Computed values

[r2SCAN] hydrogen-occupied oxygen vacancy (one H) in amorphous InGaZnO4, two H–In bonds (1.72 Å, 2.12 Å), first O neighbour of H at 2.83 Å, defect in the -1 charge state (remark: a learned potential made the glass; this method's wavenumbers just missed their lab check): highest harmonic wavenumber of H = 1799 cm-1, Bader charge of H = -0.38 e